{"formula": "Cd3HgS2Te2", "sg": "Pm, no. 6", "xc": "LDA", "E_form [eV/atom]": -0.40}
{"formula": "Ag7Au intermetallic", "sg": "C2/m, no. 12", "xc": "r²SCAN", "density of electronic states g(E) within roughly 0.2 eV on either side of the Fermi level [states/eV per atom]": 0.235, "G_VRH [GPa]": 30.73, "VRH Young's modulus [GPa]": 84.24, "ν (Hill average)": 0.371, "longitudinal wave speed c_L in a polycrystal [km s⁻¹]": 3.622, "transverse acoustic velocity v_T in polycrystalline form [km s⁻¹]": 1.641}